DFT results

r2SCAN+rVV10 gives B on Te's site in rhombohedral Bi2Te3 (R-3m) (on the 6c site with 3 Bi + 2 Te neighbours at a mean 3.36 Å) a minimum B–Te interatomic distance in charge state +5 of 2.17 Å, a boron displacement from the lattice site in the +5 charge state of 4.18 Å, a minimum B–Te interatomic distance in charge state +4 of 2.18 Å and a boron displacement from the lattice site in the +4 charge state of 3.36 Å.